Computed values

Q: What does PBE0-D3(BJ) on r²SCAN+rVV10 geometries give for the reaction Si-O + CH3OH → Si-OCH3 + H-O of one molecule with one Si-O bond in Zn2SiO4 (amorphous) (reaction at Si in 4-fold O coordination, cleaving a representative 1.65 Å bond to O that is linked to 1 Si and 2 Zn at 90° and 161° to the cleaved bond) (remark: a learned potential made the glass; the attacked bond doesn't fully break)?
A: The calculated gap of the cell at Γ (at the transition state) is 4.67 eV and the calculated gap of the cell at Γ (in the product) is 4.80 eV.

Task: estimate the hybrid DFT (HSE06) result for vanadium (V, which isn't a vacancy) on In's site in bixbyite In2O3 in Ia-3 (charge +1, spin 1/2, on the In site with 6 O at a mean 2.19 Å, about C2 symmetry, nucleus: In with 6 O at 2.11 to 2.26 Å, 3.83 Å from the atom with the most spin, mean of 2 alike) (remark: the isotropic part lacks core polarization).
Answer: isotropic ¹¹⁵In hyperfine coupling a 17.9 MHz and axial ¹¹⁵In hyperfine coupling b (A∥ = a + 2b) 0.55 MHz

Task: estimate the hybrid DFT (HSE06) result for B on Ga's site next to interstitial Be in wurtzite GaN in P63mc (charge +1, spin 1/2, about Cs symmetry, nucleus: Ga with 4 N at 1.93 to 1.95 Å, 4.81 Å from the atom with the most spin, mean of 2 alike) (remark: this charge is never the stable one).
Answer: quadrupole coupling eQVzz/h of ⁶⁹Ga 2.83 MHz, field-gradient asymmetry η 0.31, net spin on the atom (in its Voronoi cell) 0.005 electrons, net s spin on the atom (in its PAW sphere) 0.003 electrons and net p spin on the atom (in its PAW sphere) 0.003 electrons

Task: estimate the RPBE on r²SCAN geometries result for molybdenum diffusion via vacancies in TiSi in Pnma, orthorhombic (on the Ti site, paired with a V_Ti, axes b < c < a) (remark: not checked against measurements; activation energies built on it missed their lab check).
Answer: migration barrier (along [010]) 3.60 eV, upper bound on the migration barrier (in all three dimensions) 3.79 eV and top of the highest hop in which the guest moves (above the lowest guest-vacancy pair) 3.60 eV

Task: estimate the hybrid DFT (HSE06) result for a Ge_Zr-Hf_Zr pair in monoclinic ZrO2 in P2_1/c, monoclinic (charge -1, spin 1/2, about C1 symmetry, nucleus: Zr with 7 O at 2.04 to 2.28 Å, 3.65 Å from the atom with the most spin) (remark: this charge is never the stable one; the isotropic part lacks core polarization).
Answer: axial ⁹¹Zr hyperfine coupling b (A∥ = a + 2b) -1.43 MHz

Task: estimate the LAK on r²SCAN geometries result for an O atom (bonded to 2 In and 1 Ga; 3.94 Å from the defect) at an O vacancy holding two H (charge 0; as two H on metals; the missing O was bonded to 1 In, 1 Ga and 1 Zn; nearest metals Zn at 2.1 Å, Ga at 2.2 Å, In at 2.6 Å, Ga at 2.8 Å and Zn at 3.1 Å) in amorphous In-Ga-Zn oxide (In:Ga:Zn = 1:4:1) (remark: such values missed their lab check; a learned potential made the glass).
Answer: quadrupole coupling C_Q of ¹⁷O 5.08 MHz

Task: estimate the ωB97X-D3(BJ) result for the reactant-side complex (gas-phase oxidative addition, RhCl(CO) + HF → RhHClF(CO)) (spin triplet).
Answer: entropy at 298 K and 1 bar relative to the separated reactants -109.8 J/(mol K), Cl-H distance (additional bond between the two reactants) 2.08 Å, Cl-H Mayer bond order (additional bond between the two reactants) 0.14, total Hirshfeld charge on the first reactant's atoms 0.04 e and net spin population on the first reactant's atoms 1.96

Q: What does r²SCAN+rVV10 give for the ligand transfer F* + AlCl(CH3)2 → CH3* + AlFCl(CH3), which hands CH3 to the added Zr atom (originally bonded to 6 F) on (100) surface of β-ZrF4 with one ZrF4 unit added (1.54 nm² surface cell)?
A: The zero-point correction to the activation barrier (from the adsorbed state) is 0.02 eV, the zero-point correction to the transition-state energy (relative to the separated reactants) is 0.07 eV and the zero-point correction to the adsorption energy before reaction is 0.06 eV.

Task: estimate the ωB97M-V//ωB97X-D3(BJ) result for gas-phase ligand exchange between W(CH3)6 and Zn(C2H5)2 to form W(C2H5)(CH3)5 and Zn(C2H5)(CH3) (remark: not checked against measurements).
Answer: transition-state enthalpy at 298 K (relative to the separated reactants, singlet path, step 2 of 2) 6.1 kJ/mol

Q: What does PBEsol ΔSCF on r²SCAN+rVV10 geometries give for a C atom (bonded to H, 2 C and Mg; C-C 1.42 Å, C-Mg 2.33 Å; one of 5 alike) of intact adsorbed MgCp2 on unpassivated germanium (100) in the p(2×2) tilted-dimer structure (θ = 0.78 nm⁻²) (remark: not checked against measurements; partly dissociated, with a bond stretched by over 18%)?
A: The core-level C 1s binding-energy shift (relative to C bonded to H, 2 C and Mg in gaseous MgCp2) is -0.83 eV.

Task: estimate the r²SCAN+rVV10 result for the reaction Ga-O + HBr → Ga-Br + H-O of one molecule with one Ga-O bond in InGaZnO4 (amorphous) (at one 1.89 Å bond picked as typical, with the attacked Ga bonded to 5 O, and the leaving O to 2 Ga, 1 Zn and 1 In at angles of 97°, 99° and 136° to the bond, in the product) (remark: a learned potential made the glass; other bonds change too; the molecule falls apart with no barrier; the attacked bond doesn't fully break).
Answer: Bader charge of the attacked Ga 1.93 e, Bader charge of the leaving O -1.32 e, Bader charge of the molecule's Br -0.59 e and Bader charge of the transferred H 0.62 e

Task: estimate the r²SCAN molecular dynamics result for the recoil ejection of Cl from the surface of α-quartz SiO2(0001) with 9.7 geminal silanols per nm² after addition of 4.2 HCl per nm² (kick along the outward normal to the Cl atom, which has no covalent bonds to the surface and lies 1.03 Å below the highest atom, 1.44 nm² cell at 0 K, one trajectory after a recoil of 2.07 eV, the departing fragment being the kicked atoms with any ligands that hung on them, less any that have broken away) (remark: may be off, as the trajectory didn't conserve energy well).
Answer: magnetic moment within the departing fragment's atomic spheres (at 16.3 fs) 0.00 μB, magnetic moment within the departing fragment's atomic spheres (at 32.8 fs) 0.00 μB, magnetic moment within the departing fragment's atomic spheres (at 52.3 fs) 0.00 μB, magnetic moment within the departing fragment's atomic spheres (at 73.3 fs) 0.00 μB, magnetic moment within the departing fragment's atomic spheres (at 98.8 fs) 0.00 μB and magnetic moment within the departing fragment's atomic spheres (at 125.8 fs) 0.00 μB

Q: What does PBEsol ΔSCF on r²SCAN geometries give for a Si atom (bonded to 3 O at 1.66 to 1.74 Å and 1 Ti at 2.78 Å; 1.2 Å from the defect's centre; 2.6 Å into the amorphous SiO2 from the electrode's outer plane) at an O vacancy (1.9 Å into the amorphous SiO2 from the electrode's outer plane) in a stack of TiN(001)/a-SiO2/TiN(001) stack with 1.7 extra O atoms per nm² (remark: atoms' shifts narrowly missed their lab check; one small model of the interface; the oxide's binding energies are probably too high)?
A: The core-level Si 2p binding energy (from the Fermi level, calibrated to one measured line) is 101.42 eV.

Task: estimate the BEEF-vdW on rescaled rev-vdW-DF2 geometries result for out-diffusion of B at the C54-TiSi2(131) surface terminated by both Si and Ti (a < b < c setting, B coverage 1.4 nm⁻², outward, lowest-energy site ≤ 2.15 Å deep → lowest-energy surface site) (remark: not checked against measurements; the saddle leads to a state with a displaced host atom).
Answer: overall barrier (without zero-point energy) 0.78 eV

Q: What does harmonic transition-state theory on RPBE//rev-vdW-DF2 give for CH3CH2I* → C2H5* + I* on Ru(0001) with 3.1 nm⁻² of preadsorbed N,N'-dimethylacetamidinate (1.59 nm² cell, Me-amd: N,N'-dimethylacetamidinate) (remark: any barrier to entering the layer is left out)?
A: The log10 of the reaction probability per collision from the gas (300 °C, if the layer doesn't block it) is -20.1.

Task: estimate the HSE06 on r²SCAN geometries result for an O atom (bonded to 3 Ga; to 2 Ga without the defect; 3.50 Å from the defect) at interstitial H (charge +1; as a hydroxyl; nearest metals Ga at 2.3 Å, Ga at 2.5 Å, Ga at 2.6 Å, Ga at 2.7 Å and Ga at 2.9 Å) in a-In-Ga-O (cation ratio In:Ga = 1:5) (remark: such values missed their lab check; a learned potential made the glass).
Answer: quadrupole coupling C_Q of ¹⁷O 6.13 MHz

Task: estimate the PBE0-D3(BJ)/SMD//B3LYP-D4 result for the reaction of the F⁻ anion with the silicon nitride model compound SiF3-N(SiH3)2 to break the Si–N bond under aqueous conditions (no additional explicit waters, 1 M etchant, associative pathway) (remark: this method missed its lab check; with so few waters the separated reactants lie too high, so the etchant seems too reactive).
Answer: Gibbs energy of the reactant complex relative to the separated reactants (25 °C) 19.6 kJ/mol, Gibbs energy of the first transition state relative to the separated reactants (Si-F forms, 25 °C) 25.3 kJ/mol, Gibbs energy of the intermediate relative to the separated reactants (adduct, 25 °C) -111.2 kJ/mol and Gibbs energy of the product complex relative to the separated reactants (25 °C) 50.6 kJ/mol

Task: estimate the DFT (r2SCAN) result for Cd on Ga's site in beta-Ga2O3 in C2/m (on the Ga site with 6 O neighbours at a mean 2.00 Å, net spin 2 μB at charge +1 and 1 μB at charge 0) (remark: the host also self-traps holes; such barriers missed their lab check, and real ones can be far lower).
Answer: classical capture barrier from the configuration-coordinate curves (hole capture at charge 0) 0.10 eV

Q: What does RPBE//rev-vdW-DF2 give for the reaction IrH(PF3)4* → Ir(PF3)4* + H* on Ir(111) precovered with 3.7 N per nm² (1.61 nm² cell) (remark: the barrier may be too low, as DFT didn't follow the whole path; any barrier to entering the layer is left out)?
A: The energy of the transition state relative to the gas-phase reactant is 1.75 eV.

Task: estimate the DFT (r2SCAN) result for an Al_Y-N_O pair in cubic Y2O3 in Ia-3, cubic (charge +4, C1 symmetry, atom: the defect's N, with 2 O, 1 Al and 2 Y as neighbours).
Answer: on-site force constant (stiffest axis, with all other atoms held) 49.0 eV/Å², on-site force constant (middle axis, with all other atoms held) 29.1 eV/Å² and on-site force constant (softest axis, with all other atoms held) 6.23 eV/Å²

Task: estimate the DD-PBE0 on HSE06 geometries result for a Ca_Al-H_i pair in AlN (charge +1, spin 1/2, about C1 symmetry, nucleus: Al with 4 N at 1.85 to 1.91 Å, 1.91 Å from the atom with the most spin).
Answer: quadrupole coupling eQVzz/h of ²⁷Al 6.47 MHz and net spin on the atom (in its Voronoi cell) -0.004 electrons

Q: What does LAK on r²SCAN geometries give for a Ga atom (bonded to 4 O; 3.90 Å from the defect) at interstitial H (charge +1; as a hydroxyl; nearest metals Zn at 2.3 Å, Ga at 2.4 Å, Ga at 2.9 Å, Zn at 3.0 Å and Ga at 3.1 Å) in a-Ga-Zn-O (cation ratio Ga:Zn = 2:1) (remark: such values missed their lab check; a learned potential made the glass; includes a lasting rearrangement of the glass)?
A: The quadrupole coupling C_Q of ⁷¹Ga is 22.6 MHz.

Task: estimate the rev-vdW-DF2//r²SCAN+rVV10 result for the removal of one surface atom as CF(g) on diamond(100)-(2×1), with one H on each dimer atom, after replacing 4.0 H per nm² by F (1.01 nm² surface cell) (remark: not checked against measurements; an upper bound).
Answer: removal energy (at the easiest site found, with any ligands taken from the surface) 9.16 eV

Task: estimate the optB86b-vdW on r²SCAN geometries result for Zr migration by the vacancy mechanism in RhAl in Pm-3m (on Rh's site, paired with a vacancy of Rh) (remark: not checked against measurements; may not be converged with the cell's size).
Answer: solute-vacancy binding energy (positive if they attract) 0.28 eV

Q: What does rev-vdW-DF2 with HSE06 band edges give for Au_i in paraguanajuatite (Bi2Se3) (μi = μi(pure element) for every species) (remark: a lower state may be missing; not checked against measurements)?
A: The formation energy with Fermi level in mid gap is 0.82 eV and the most stable charge with Fermi level in mid gap is 1 e.

Task: estimate the harmonic transition-state theory on RPBE//rev-vdW-DF2 result for the reaction C2H4* → CH2CH* + H* on Al/Cu-terminated θ-CuAl2(101).
Answer: log10 of the forward rate constant in s⁻¹ (200 °C) 0.4, log10 of the forward rate constant in s⁻¹ (300 °C) 2.6, log10 of the forward rate constant in s⁻¹ (400 °C) 4.1, log10 of the backward rate constant in s⁻¹ (300 °C, per site at unit coverages) 1.5 and log10 of the reaction probability per collision from the gas (300 °C) -14.9

Q: What does HSE06-D3(BJ)//r²SCAN+rVV10 give for the reaction Ti(acnac)2* + Hacnac(g) → Ti(acnac)3* + H* (on O) (acnac = 4-iminopent-2-en-2-olate) at a top Ti atom (originally bonded to 5 O) on pristine anatase TiO2(101) (1.55 nm² surface cell) (remark: not checked against measurements; a state may be metastable; crowded by its periodic images)?
A: The reaction energy of the ligand's uptake is -0.80 eV.

Task: estimate the harmonic transition-state theory on rev-vdW-DF2 result for the reaction Rh(MeCp)(chd)* + O* → Rh(cyclo[CH2CHCHCHCHCH])(MeCp)* + OH* on Rh(100) (chd: 1,3-cyclohexadiene) (remark: this method missed its lab check on barriers; an adsorbed state has a lower form, perhaps behind a barrier; a lower minimum lies just before the saddle).
Answer: log10 of the forward rate constant in s⁻¹ (200 °C, per site at unit coverages) 13.0, log10 of the forward rate constant in s⁻¹ (300 °C, per site at unit coverages) 13.1 and log10 of the forward rate constant in s⁻¹ (400 °C, per site at unit coverages) 13.1

Q: What does harmonic transition-state theory on rev-vdW-DF2 give for the reaction Hf(CH3)Cp2* → Hf(CH3)(Cp)* + (Cp)* on Hf/N-terminated HfN(100) (remark: this method missed its lab check on barriers)?
A: The log10 of the forward rate constant in s⁻¹ (200 °C) is 3.1, the log10 of the forward rate constant in s⁻¹ (300 °C) is 4.9, the log10 of the forward rate constant in s⁻¹ (400 °C) is 6.3 and the log10 of the backward rate constant in s⁻¹ (300 °C, per site at unit coverages) is -3.7.

Task: estimate the binary-encounter-Bethe (BEB) theory on G0W0 levels//ωB97X-D3(BJ) result for gaseous Se(SiMe3)2 (name: bis(trimethylsilyl)selenium) (remark: not checked against measurements).
Answer: electron-impact ionization rate coefficient (Maxwellian electrons, kT = 2 eV) 1.1e-15 m³/s, electron-impact ionization rate coefficient (Maxwellian electrons, kT = 3 eV) 8e-15 m³/s, electron-impact ionization rate coefficient (Maxwellian electrons, kT = 5 eV) 4.9e-14 m³/s and electron-impact ionization rate coefficient (Maxwellian electrons, kT = 10 eV) 2.4e-13 m³/s

Task: estimate the r²SCAN+rVV10 result for the reaction W-O + NH3 → W-NH2 + H-O of one molecule with one W-O bond in WO3 (amorphous) (at one 1.69 Å bond picked as typical, with the attacked W bonded to 6 O, and the leaving O to 1 W, at the transition state) (remark: a learned potential made the glass; its cells are open ones, with large voids; the attacked bond doesn't fully break).
Answer: imaginary wavenumber with the rest of the glass held still 1039 cm-1, distance from the attacked W to the leaving O 1.84 Å, distance from the attacked W to the molecule's N 2.15 Å, distance from the molecule's N to the transferred H 1.43 Å and distance from the leaving O to the transferred H 1.11 Å

Task: estimate the PBEsol ΔSCF on HSE06 geometries result for a Zr atom (bonded to 6 O at 2.03 to 2.31 Å; 2.5 Å from the defect's centre; 4.1 Å into the amorphous ZrO2 from the interface) at an O vacancy (charge +1; spin moment 1 μB; 5.6 Å into the amorphous ZrO2 from the interface) in a stack of a-ZrO2/a-Al2O3 stack (remark: atoms' shifts narrowly missed their lab check; one small model of the interface; the mean of any spin-split line; includes a wider rearrangement of the stack).
Answer: core-level Zr 3d binding-energy shift (relative to the same atom without the defect) -0.89 eV